Calculated properties

PBE predicts that LuCsCl4 in P2/c, monoclinic has an E_f of -2.2 eV/atom.
r2SCAN gives ScPd2Sn in P63/mmc (no spin) a ρ of 8.43 g/cm3, a cohesion energy of 4.70 eV/atom and a DOS at the Fermi level of 0.484 per eV per atom.
HSEsol predicts that ZrBrCl in P2_1/m, monoclinic has an E_f of -1.7 eV/atom.
r2SCAN+U gives MgVReO7 in R3 an E_f of -2.2 eV/atom.
HSEsol gives ThTe2Se in P2_1/m, monoclinic a mean atomic volume of 32 Å^3/atom.
r2SCAN+rVV10 gives AuLiCl2 in R-3m, rhombohedral a mean atomic volume of 21 Å^3/atom.
r2SCANh gives BeBaGe2S6 in P1, triclinic a calculated smallest direct band-gap energy E_g,dir of 3.70 eV, a ρ of 3.60 g/cm3 and an energy above the convex hull of competing phases of 12 meV per atom.
HSE06 predicts that lithium aluminum disulfide (LiAlS2) in R-3m, rhombohedral has a calculated smallest direct band-gap energy E_g,dir of 4.08 eV.
When CsCaI3 (Pnma) is measured, the density is 4.1 g/cm³ (single crystal). r2SCAN+rVV10 predicts that caesium calcium iodide (CsCaI3) in P6_3/mmc, hexagonal has a ρ of 4.04 g/cm3 and a cohesion energy of 3.30 eV/atom.
r2SCAN predicts that Hg2Mg4Sr3Ge6 in I4/mmm, tetragonal has an E_f of -0.4 eV/atom.
r2SCAN gives SnGa2ZnAs4 in I-42m, tetragonal a ρ of 5.39 g/cm3, an energy above the convex hull of competing phases of 5 meV per atom and a cohesion energy of 3.09 eV/atom.
r2SCAN predicts that ZrMgLi2O4 in I-4m2, tetragonal has an E_f of -3.0 eV/atom.
rev-vdW-DF2 predicts that germanium(II) chloride (GeCl2) in P4_2/mnm, tetragonal has a mean atomic volume of 26 Å^3/atom.
r2SCAN gives LiBa4CuO4(CO3)2 in I-42m a ρ of 5.27 g/cm3, an energy above the convex hull of competing phases of -40 meV per atom and a cohesion energy of 5.50 eV/atom.
PBE gives Na2Cs3SiAs3 in C2/m, monoclinic a calculated smallest direct band-gap energy E_g,dir of 0.95 eV.
r2SCAN+U gives VUAgO6 in P2_1/c, monoclinic a ρ of 6.25 g/cm3 and an energy above the convex hull of competing phases of -3 meV per atom.
HSE06 gives LiCsTe in Cmce, orthorhombic a calculated band gap E_g of 3.0 eV.
PET-OMat, Reuss's bound at 300 K (on a structure that the potential relaxed and DFT didn't) predicts that lithium cobalt orthosilicate (Li2CoSiO4) in Pc, monoclinic has a K_R (300 K, MLIP) of 78 GPa.
an optimally tuned hybrid (PBE-based, with a spin-orbit correction) predicts that α-Rb2Te in Pnma has a calculated smallest vertical gap minus fundamental gap at the optimally tuned hybrid level of 0.00 eV.
r2SCAN gives VO2 in P21/c (species: O2, start: crystal) (remark: the crystal is unstable) a ΔE for O2 release of 3.21 eV per molecule.
vdW-DF-cx gives Pb2BaI6 in P-62m, hexagonal an E_f of -1.0 eV/atom.
r2SCAN gives NiHf2N in Cmcm, orthorhombic a bulk modulus of 203 GPa.
r2SCAN predicts that TlHgO2 in C2 has a mean atomic volume of 17 Å^3/atom.
HSE06 predicts that AuLu2RbO4 in P-3m1, trigonal has an E_f of -2.5 eV/atom.